Calculated properties

| Compound | Case | Functional | Remark | Result |
|---|---|---|---|---|
| the reaction CH2CH* → C2H2* + H* on Ru(10-15) | - | harmonic transition-state theory on rev-vdW-DF2 | this method missed its lab check on barriers | log10 of the forward rate constant in s⁻¹ (200 °C) 10.0; log10 of the forward rate constant in s⁻¹ (300 °C) 10.5; log10 of the forward rate constant in s⁻¹ (400 °C) 10.9; log10 of the backward rate constant in s⁻¹ (300 °C, per site at unit coverages) 4.3 |
| AlH$_{2}$(CH$_{3}$)(ads) → AlH$_{2}$(ads) + CH$_{3}$(ads) on Al$_{3}$Ta(110) with Al termination | - | harmonic transition-state theory on RPBE//rev-vdW-DF2 | - | log10 of the forward rate constant in s⁻¹ (200 °C) 3.2; log10 of the forward rate constant in s⁻¹ (300 °C) 4.9; log10 of the forward rate constant in s⁻¹ (400 °C) 6.1; log10 of the backward rate constant in s⁻¹ (300 °C, per site at unit coverages) 10.6; log10 of the reaction probability per collision from the gas (300 °C) 0.0 |
| the reaction Co(iPr-dad)* → Co* + iPr-dad* on Co/Si-terminated CoSi(100) | iPr-dad: 1,4-diisopropyl-1,4-diazabutadiene | harmonic transition-state theory on optB88-vdW//rev-vdW-DF2 | the same calculation in rev-vdW-DF2 missed its lab check on barriers; the barrier may be too low, as DFT didn't follow the whole path; a much lower path may exist | log10 of the forward rate constant in s⁻¹ (200 °C) -5.5; log10 of the forward rate constant in s⁻¹ (300 °C) -2.2; log10 of the forward rate constant in s⁻¹ (400 °C) 0.1; log10 of the backward rate constant in s⁻¹ (300 °C, per site at unit coverages) 4.5 |
| the reaction CCCHCHCC* → CCHCHCC* + C* on Mo(110) | - | harmonic transition-state theory on rev-vdW-DF2 | this method missed its lab check on barriers | log10 of the forward rate constant in s⁻¹ (200 °C) 1.7; log10 of the forward rate constant in s⁻¹ (300 °C) 3.7; log10 of the forward rate constant in s⁻¹ (400 °C) 5.1; log10 of the backward rate constant in s⁻¹ (300 °C, per site at unit coverages) 2.4 |
| splitting of Si(CH$_{3}$)$_{3}$* into co-products Si(CH$_{3}$)$_{2}$* and CH$_{3}$* on the (111) face of copper | - | harmonic transition-state theory on rev-vdW-DF2 | this method missed its lab check on barriers; only an estimate, as no saddle converged | log10 of the forward rate constant in s⁻¹ (200 °C) 1.5; log10 of the forward rate constant in s⁻¹ (300 °C) 3.5; log10 of the forward rate constant in s⁻¹ (400 °C) 4.9; log10 of the backward rate constant in s⁻¹ (300 °C, per site at unit coverages) 9.6 |
| reaction HF* → F* + H* on Al-terminated θ-CuAl2(001) precovered with 10.9 F per nm² | 1.46 nm² surface supercell | harmonic transition-state theory on RPBE//rev-vdW-DF2 | the surface itself rearranges; the layer rearranges into a lower form than its reference; the layer has a lower arrangement that the search missed; the barrier may be too high, as the path starts above the reactants' lowest state; counts from the reactant's rearranged layer; the top may be too high, as its layer is in a higher form than the reactant's; the search may have missed a lower arrangement of the layer; may include a further rebuilding of the surface; the saddle is mainly another motion than the bond's breaking | log10 of the forward rate constant in s⁻¹ (200 °C) 5.6; log10 of the forward rate constant in s⁻¹ (300 °C) 7.2; log10 of the forward rate constant in s⁻¹ (400 °C) 8.3 |
| the reaction CoCl2* + BH2* → CoCl* + BH2Cl* on Co(0001) | - | harmonic transition-state theory on RPBE//rev-vdW-DF2 | the saddle is only one stage's, and another may be higher; DFT didn't follow the whole path | log10 of the forward rate constant in s⁻¹ (200 °C, per site at unit coverages) 6.5; log10 of the forward rate constant in s⁻¹ (300 °C, per site at unit coverages) 7.5; log10 of the forward rate constant in s⁻¹ (400 °C, per site at unit coverages) 8.2; log10 of the backward rate constant in s⁻¹ (300 °C, per site at unit coverages) 8.4 |
| CCHCHO(a) → CHCHC(a) + O(a) on the Ir(111) facet | - | harmonic transition-state theory on optB88-vdW//rev-vdW-DF2 | the same calculation in rev-vdW-DF2 missed its lab check on barriers | log10 of the forward rate constant in s⁻¹ (200 °C) -3.0; log10 of the forward rate constant in s⁻¹ (300 °C) -0.2; log10 of the forward rate constant in s⁻¹ (400 °C) 1.7; log10 of the backward rate constant in s⁻¹ (300 °C, per site at unit coverages) 2.7 |
| surface reaction HCl_ads + O_ads → OH_ads + Cl_ads on W(110) | - | harmonic transition-state theory on r2SCAN+rVV10//rev-vdW-DF2 | the same calculation in rev-vdW-DF2 missed its lab check on barriers; no saddle, as the path falls straight to the products | log10 of the forward rate constant in s⁻¹ (200 °C, per site at unit coverages) 13.0; log10 of the forward rate constant in s⁻¹ (300 °C, per site at unit coverages) 12.9; log10 of the forward rate constant in s⁻¹ (400 °C, per site at unit coverages) 12.7; log10 of the backward rate constant in s⁻¹ (300 °C, per site at unit coverages) 4.3 |
| CH$_{2}$CCCHCHCH* → CH$_{2}$CCCHCHC* + H* on Al/Ir-terminated IrAl(110) | - | harmonic transition-state theory on optB88-vdW//rev-vdW-DF2 | the same calculation in rev-vdW-DF2 missed its lab check on barriers | log10 of the forward rate constant in s⁻¹ (200 °C) 5.2; log10 of the forward rate constant in s⁻¹ (300 °C) 6.6; log10 of the forward rate constant in s⁻¹ (400 °C) 7.7; log10 of the backward rate constant in s⁻¹ (300 °C, per site at unit coverages) 5.2 |
| SiH$_{2}$I* → SiH$_{2}$* + I* on Si-terminated TiSi(210) (b < c < a) | - | harmonic transition-state theory on rev-vdW-DF2 | this method missed its lab check on barriers; the saddle has no imaginary mode on a rigid slab | log10 of the forward rate constant in s⁻¹ (200 °C) 11.4; log10 of the forward rate constant in s⁻¹ (300 °C) 11.6; log10 of the forward rate constant in s⁻¹ (400 °C) 11.7; log10 of the backward rate constant in s⁻¹ (300 °C, per site at unit coverages) 11.0 |
| reaction Rh(EtCp)* → Rh* + (EtCp)* on Rh(111) | - | harmonic transition-state theory on r2SCAN+rVV10//rev-vdW-DF2 | the same calculation in rev-vdW-DF2 missed its lab check on barriers; DFT didn't follow the whole path; the slab's lower magnetic state isn't used | log10 of the forward rate constant in s⁻¹ (200 °C) 2.7; log10 of the forward rate constant in s⁻¹ (300 °C) 4.4; log10 of the forward rate constant in s⁻¹ (400 °C) 5.6; log10 of the backward rate constant in s⁻¹ (300 °C, per site at unit coverages) 5.6 |
| NCH$_{2}$CHN* → NCHCHN* + H* on Al/Ni-terminated NiAl(110) | - | harmonic transition-state theory on r2SCAN+rVV10//rev-vdW-DF2 | the same calculation in rev-vdW-DF2 missed its lab check on barriers | log10 of the forward rate constant in s⁻¹ (200 °C) 5.1; log10 of the forward rate constant in s⁻¹ (300 °C) 6.6; log10 of the forward rate constant in s⁻¹ (400 °C) 7.6; log10 of the backward rate constant in s⁻¹ (300 °C, per site at unit coverages) 3.9 |
| *CH$_{3}$CH$_{2}$CH → *CH$_{3}$CH$_{2}$C + *H on Al$_{3}$Ti(110) (Al-terminated) | - | harmonic transition-state theory on RPBE//rev-vdW-DF2 | - | log10 of the forward rate constant in s⁻¹ (200 °C) 8.0; log10 of the forward rate constant in s⁻¹ (300 °C) 8.9; log10 of the forward rate constant in s⁻¹ (400 °C) 9.6; log10 of the backward rate constant in s⁻¹ (300 °C, per site at unit coverages) 11.1 |
| reaction CH* → C* + H* on Ru/Si-terminated CsCl-type RuSi(110) | - | harmonic transition-state theory on r2SCAN+rVV10//rev-vdW-DF2 | the same calculation in rev-vdW-DF2 missed its lab check on barriers; the surface itself rearranges | log10 of the forward rate constant in s⁻¹ (200 °C) 2.0; log10 of the forward rate constant in s⁻¹ (300 °C) 4.0; log10 of the forward rate constant in s⁻¹ (400 °C) 5.4; log10 of the backward rate constant in s⁻¹ (300 °C, per site at unit coverages) 5.8 |
| the reaction SiI2CH2CHCH2* → SiICH2CHCH2* + I* on Ni/Si-terminated NiSi(111) | - | harmonic transition-state theory on RPBE//rev-vdW-DF2 | - | log10 of the forward rate constant in s⁻¹ (200 °C) 11.7; log10 of the forward rate constant in s⁻¹ (300 °C) 11.9; log10 of the forward rate constant in s⁻¹ (400 °C) 12.0 |